DFT results

* ZrHfO4 (P-4m2), +1.2% uniaxial strain along [110]: GGA-PBE ⟨ε_⊥⟩ -0.229 %
* ilmenite-type magnesium metastannate, under uniaxial strain of +1.5% in the [0001] direction: GGA-PBEsol ⟨ε_⊥⟩ -0.294 %
* C1 Mo1 N1 Ti1 (#156), under uniaxial strain of -0.5% in the [0001] direction: GGA-PBE ⟨ε_⊥⟩ 0.192 %
* In1 N3 Sc1 Y1 (#156), under uniaxial strain of -3% in the [0001] direction: GGA-PBEsol ⟨ε_⊥⟩ 0.691 %
* beta-germanium(IV) nitride, under uniaxial strain of -0.75% in the [11̄00] direction: GGA-PBEsol ⟨ε_⊥⟩ 0.227 %
* PdAg3 (I4/mmm), +3% uniaxial strain along [001]: GGA-PBE ⟨ε_⊥⟩ -1.217 %
* hexagonal tungsten mononitride (#187), under uniaxial strain of +1.5% in the [112̄0] direction: GGA-PBE ⟨ε_⊥⟩ -0.359 %
* Co1 Hf1 Ni1 Si2 (#119), under uniaxial strain of +3% in the [001] direction: GGA-PBE ⟨ε_⊥⟩ -1.101 %